Simulation summary

the bond-breaking step N2H4* → NH2NH* + hydrogen adatom on molybdenum (321) with a preadsorbed C6H6 density of 1.2 nm⁻² (1.67 nm² cell) was studied in RPBE//rev-vdW-DF2 (remark: not checked against measurements), where its reaction energy (each species adsorbed separately) equals -1.14 eV.
Within r2SCAN+rVV10//rev-vdW-DF2, AlI3 adsorbed on the PF3-precovered (2.9 nm⁻²), Al/Ir-terminated IrAl(110) surface (1.02 nm² cell) (remark: the same calculation in rev-vdW-DF2 missed its lab check on clean surfaces; an adsorbed state may be short-lived) is found to have an adsorption energy (negative if bound) of -3.20 eV.
The removal of one surface atom as AsBr3(g) on initially bare GaAs(110), after adsorbing 2.2 HBr per nm² (1.35 nm² cell) was studied in rev-vdW-DF2//r2SCAN+rVV10 (remark: not checked against measurements; an upper bound), where its removal energy (at the easiest site found, with any ligands taken from the surface) equals 4.95 eV.
A Zn atom (bonded to 4 O at 1.93 to 2.10 Å) in non-crystalline Ga-Zn oxide of metal composition Ga:Zn = 1:5 (defect-free, quenched sample 4) was studied in LAK on r2SCAN geometries (remark: such values missed their lab check; a learned potential made the glass), where its quadrupole coupling C_Q of ⁶⁷Zn equals 11.7 MHz.
Within PBEsol, polar orthorhombic (Pca21) Hf0.5Zr0.5O2 with La on 6.25% of the cation sites, Ce on 3.12% of the cation sites and compensating vacancies on 1.56% of the O sites (stress-free, one quasi-random Zr15Hf14La2CeO63 cell, uniform polarization reversal with oxygen crossing the cation planes, through Pbcm) (remark: the same calculation in r2SCAN+rVV10 missed its lab check; real films switch at far lower fields) is found to have an intrinsic coercive field from the path's steepest slope (forward) of 16.1 MV/cm and an intrinsic coercive field from the path's steepest slope (backward) of 16.1 MV/cm.
Within G₀W₀@r2SCAN + r2SCAN relaxation energies, interstitial Ag in ZrSiO4 (space group I41/amd) (remark: a lower state may be missing; less sure for a partly filled d or f shell; the carriers may be the host's own; the host's gap may be too narrow; not converged with the cell's size; not checked against measurements) is found to have a transition level above valence band (+2/+1) of 1.35 eV and a transition level above valence band (+1/-1) of 5.63 eV.
Within r²SCAN, an O atom (bonded to 2 In and 1 Ga; 2.99 Å from the defect) at interstitial H (charge -1; as a hydroxyl; nearest metals In at 2.4 Å, In at 2.5 Å, In at 2.7 Å, In at 2.9 Å and Ga at 3.2 Å) in amorphous multicomponent oxide with In, Ga and Zn cations in a mole ratio of 10:1:1 (remark: not checked against measurements; a learned potential made the glass; it may ionize in a larger cell; metals trap two of the electrons, and in HSE06 such forms are almost never as stable as charge +1; includes a lasting rearrangement of the glass; without the cell's charged background, about 0.2 eV higher per unit of positive charge; with the core hole its sign may differ) is found to have an initial-state O 1s binding-energy shift (relative to its element's mean in the defect-free film) of -0.29 eV and an initial-state O 1s binding-energy shift (relative to the same atom without the defect) of -0.15 eV.
Within r2SCAN+rVV10, a surface Ru atom (bonded to O and 9 Ru, and to O of the adsorbate; 1.1 Å below the adsorbate-free surface's top heavy atom) beside intact adsorbed Si(nPr)(OMe)3 on Ru(0001)-(2×2) with 0.25 ML of O in hcp sites (coverage 0.57 per nm²) is found to have a bond length Ru-O of 2.04 Å, a shortest bond length Ru-Ru of 2.56 Å, a longest bond length Ru-Ru of 2.91 Å and a bond length Ru-O (to the adsorbate) of 2.33 Å.